| Formula | Space group | Functional | Result |
|---|---|---|---|
| Mo2RuPd | I4/mmm | DFT (r2SCAN) | free-carrier plasma frequency 6.95 eV; rms band velocity at the Fermi level 7.36 ×10⁵ m/s; ρλ 7.83 ×10⁻¹⁶ Ω m²; plasma frequency along the direction where it is lowest 6.08 eV; maximum plasma frequency 7.35 eV; resistivity × MFP along the best axis 6.94 ×10⁻¹⁶ Ω m² |
| Sc6Ge2PSe3 | C2/m | DFT (r2SCAN) | absorption cross section per unit volume of a small sphere in water from 400 to 700 nm 16 μm²/μm³; absorption cross section per unit volume of a small sphere in water from 700 to 1350 nm 5.4 μm²/μm³ |
| Ba2Mg3Ag2 | C2/m | DFT (r2SCAN) | average Bader volume per Ba atom 31.2 Å^3; average Bader volume per Mg atom 23.0 Å^3; average Bader volume per Ag atom 41.0 Å^3 |
| Ca2GaAl | P4/mmm | DFT (r2SCAN) | number of 4s electrons per gallium atom in filled states 1.6; band center ε_4s − EF of occupied Ga states -5.88 eV; number of 4p electrons per gallium atom in filled states 2.7; band center ε_4p − EF of occupied Ga states -1.49 eV; number of 3p electrons per aluminum atom in filled states 2.7; band center ε_3p − EF of occupied Al states -1.52 eV |
| MgInTiCl6 | Cc | r²SCAN+U+rVV10 | electron effective mass along b 6.7 m_0; effective electron mass at 11° to the a direction 10 m_0; electron effective mass along a direction 11° from the reciprocal axis c* 12 m_0 |
| Tl6MgI2Br6 | Fm-3m | r²SCAN shifted to the HSE06 gap with spin–orbit coupling | coefficient of direct absorption for 589 nm light 0.00 per μm; limiting efficiency of a 0.5-micrometre-thick solar cell based on the direct absorption spectrum 8.8 % |
| FeCoB | Pnma | DFT (r2SCAN) | local magnetic moment on Fe 2.72 μ_B; local magnetic moment on Co 1.07 μ_B; local magnetic moment on B -0.14 μ_B |
| Ni5InSi | P4/mmm | DFT (r2SCAN) | average Bader volume per Ni atom 12.4 Å^3; average Bader volume per In atom 14.4 Å^3; average Bader volume per Si atom 10.5 Å^3 |
| YZrGa4 | Immm | DFT (r2SCAN) | nearest-neighbour Ga–Ga distance 2.38 angstrom; Zr–Ga nearest-neighbor distance 3.06 angstrom; Y–Ga nearest-neighbor distance 3.07 angstrom |
| Ni3Zn2Sb | P-3m1 | DFT (r2SCAN) | elastic modulus c11 235 GPa; elastic modulus c12 126 GPa; elastic modulus c13 104 GPa; elastic modulus c33 244 GPa; elastic modulus c44 32.9 GPa; elastic modulus c14 30.1 GPa |
| KSmTe2 | R-3m | r²SCAN+rVV10 | valence-band separation Ev1 − Ev2 0.00 eV |
| TiV2B | Cmcm | DFT (r2SCAN) | V–B nearest-neighbor distance 2.23 angstrom; Ti–B nearest-neighbor distance 2.44 angstrom |